r2SCAN predicts that Ru at the Σ13 (431)[-111] symmetric tilt grain boundary in bcc Mo (one solute atom per 1.01 nm²) (remark: not checked against measurements) has an energy change on moving the solute from a substitutional site in bulk Mo to its most stable site on either fracture surface of -0.85 eV.